Calculated properties

When the strontium platinum germanide Sr2PtGe [R3m] is calculated with MACE-MPA-0 (machine-learned potential), the VRH shear modulus G is 11.64 GPa, the aggregate Young's modulus Y (VRH) is 30.50 GPa, the single-crystal elastic constant C11 is 62.91 GPa, the single-crystal elastic constant C12 is 24.75 GPa, the single-crystal elastic constant C13 is 13.09 GPa and the single-crystal elastic constant C33 is 31.58 GPa.
We ran DFT (r2SCAN) on the cesium cadmium titanium oxide Cs2CdTiO4 [I-4] and found that its atomic volume is 20.3 A^3/atom.
We ran r2SCAN+D3(BJ) on Ta3SBr7 [Cm] and found that its length of lattice vector a is 12.28 Å, its cell length b is 7.087 Å, its c is 8.785 Å, its density ρ is 6.833 g/cm^3, its avg. NN distance r_NN is 2.554 Å and its lattice angle β of the conventional cell is 133.9 degrees.
We ran PET-OMat-S (machine-learned potential) on the iron cobalt antimonide FeCo6Sb [P4/mmm] and found that its minimum optical phonon frequency ω_min at the Γ point (imaginary modes negative) is 111.4 cm^-1.